First-principles data

According to PBEsol, tetragonal InCuAu2 (P4/mmm, No. 123) has a DOS within ~0.2 eV of EF of 0.304 states/eV per atom and a Fermi velocity averaged over the Fermi surface of 11.34 10⁵ m/s.
According to vdW-DF-C09, orthorhombic SnAuNi2 (Cmcm, No. 63) (+2.4% (001) biaxial strain) has a DOS within ~0.2 eV of EF of 0.570 states/eV per atom.
At the PBEsol level, tetragonal Al2CuAg (P4mm, No. 99) (+1.5% uniaxial strain parallel to [100]) shows a DOS within ~0.2 eV of EF of 0.368 states/eV per atom and a uniaxial tensile stress (negative in compression) of 0.928 GPa.
According to rev-vdW-DF2, Ru2Cl5Br (Amm2) (+1.5% biaxial strain in the (001) plane) has a DOS within ~0.2 eV of EF of 0.783 states/eV per atom and an average in-plane stress (tensile positive) of 1.031 GPa.
At the PBE level, orthorhombic ordered Zr0.5Ti0.5Si0.5Ge0.5 (Pmmm, No. 47) shows a DOS within ~0.2 eV of EF of 0.520 states/eV per atom and a Fermi velocity averaged over the Fermi surface of 4.042 10⁵ m/s.
At the LDA+SOC level, B2 ZrRu (Pm-3m) (at 5 GPa) shows a DOS within ~0.2 eV of EF of 0.305 states/eV per atom and a Fermi velocity averaged over the Fermi surface of 6.515 10⁵ m/s.
According to PBEsol, V2SeS (Pmmn) (-0.8% biaxial strain in the (010) plane) has a DOS within ~0.2 eV of EF of 0.847 states/eV per atom, an E(ε) − E(0) of 1.341 meV/atom and an average in-plane stress (tensile positive) of -1.857 GPa.
At the PBEsol level, monoclinic NiPd2PtSi4 (Pm, No. 6) (+2.25% uniaxial strain parallel to [010]) shows a DOS within ~0.2 eV of EF of 0.282 states/eV per atom.
At the WC level, trigonal MoSi4C5 (P3m1, No. 156) shows a DOS within ~0.2 eV of EF of 0.154 states/eV per atom.
At the PBEsol level, trigonal Co2OS (P3m1, No. 156) shows a DOS within ~0.2 eV of EF of 0.875 states/eV per atom, a Fermi velocity averaged over the Fermi surface of 2.457 10⁵ m/s, a degree of spin polarisation around EF of 3.95 % and a highest spin magnetic moment among all atomic sites of 1.650 μB.
At the PBE level, hexagonal MoTaS2Te2 (P-6m2, No. 187) shows a DOS within ~0.2 eV of EF of 0.573 states/eV per atom.
According to LDA, AgAs2 (Pnnm) (remark: doubtful: it relaxed to a cell whose proportions differ from the given one's by over 8%) has a DOS within ~0.2 eV of EF of 0.327 states/eV per atom, a G_Hill of 16.43 GPa, an E_VRH of 45.57 GPa, a Voigt-Reuss-Hill Poisson ratio ν_VRH of 0.387, a speed of sound (longitudinal, polycrystalline) of 3.588 km s⁻¹ and a transverse acoustic velocity vT in polycrystalline form of 1.543 km s⁻¹.
According to PBE, monoclinic In3Ag3Li2 (Cm, No. 8) (remark: doubtful: the k-mesh, or the interpolation on it, may be too coarse) has a DOS within ~0.2 eV of EF of 0.296 states/eV per atom.
At the PBEsol level, tetragonal Zn6MnV (P4/mmm, No. 123) (-1.6% (001) biaxial strain) (remark: doubtful) shows a DOS within ~0.2 eV of EF of 0.416 states/eV per atom, a degree of spin polarisation around EF of 2.43 %, a highest spin magnetic moment among all atomic sites of 2.320 μB, an E(ε) − E(0) of 4.499 meV/atom and an average in-plane stress (tensile positive) of -3.128 GPa.
According to r2SCAN, hexagonal VMoP2I2 (P-6m2, No. 187) has a DOS within ~0.2 eV of EF of 0.417 states/eV per atom, a degree of spin polarisation around EF of 97.34 % and a highest spin magnetic moment among all atomic sites of 1.678 μB.
At the PBEsol level, tetragonal ZrCo2SrO6 (P4/mmm, No. 123) (P = 3 GPa) (remark: doubtful) shows a DOS within ~0.2 eV of EF of 0.409 states/eV per atom.
At the PBEsol level, trigonal Sn2AuPd (P-3m1, No. 164) (-1% uniaxial strain parallel to [0001]) shows a DOS within ~0.2 eV of EF of 0.367 states/eV per atom, a Fermi velocity averaged over the Fermi surface of 9.270 10⁵ m/s, an E(ε) − E(0) of 0.786 meV/atom and a uniaxial tensile stress (negative in compression) of -0.979 GPa.
At the LDA level, cubic Ag (Im-3m, No. 229) shows a DOS within ~0.2 eV of EF of 0.270 states/eV per atom and a Fermi velocity averaged over the Fermi surface of 13.96 10⁵ m/s.
According to rev-vdW-DF2, trigonal GeSn2C3 (P3m1, No. 156) (P = 2 GPa) has a DOS within ~0.2 eV of EF of 0.253 states/eV per atom.
According to LDA, TaAs2 (I4/mmm) has a DOS within ~0.2 eV of EF of 0.440 states/eV per atom and a Fermi velocity averaged over the Fermi surface of 8.983 10⁵ m/s.
At the LDA level, rhombohedral Sn2Cu3Ni3 (R-3m, No. 166) shows a DOS within ~0.2 eV of EF of 0.438 states/eV per atom.
At the LDA level, rock-salt ZrN (Fm-3m) shows a DOS within ~0.2 eV of EF of 0.318 states/eV per atom and a Fermi velocity averaged over the Fermi surface of 10.57 10⁵ m/s.
At the PBE level, Fe6ZnSn (P2/m) shows a DOS within ~0.2 eV of EF of 0.701 states/eV per atom, a degree of spin polarisation around EF of -36.07 % and a highest spin magnetic moment among all atomic sites of 2.618 μB.
At the vdW-DF-cx level, rhombohedral GeSi3C3Sn (R3m, No. 160) shows a DOS within ~0.2 eV of EF of 0.249 states/eV per atom.